First-principles data

Formula  Space group  System  Functional  Effective mass of electrons [m_0]
Ca4PdO6  R-3c  -3.6% biaxial strain in the (0001) plane  DFT (r2SCAN)  1.65